Computed values

Calculations on ScTaN2O (space group Ima2) with PBEsol yield a mass density of 7.799 g cm⁻³, an average nearest-neighbor distance ⟨dNN⟩ of 2.048 Å, a cell length a of 7.707 Å, a b of 5.360 Å, a unit-cell edge length c of 5.564 Å and a mean Sc–neighbor distance (5 nearest neighbors) of 2.184 Å.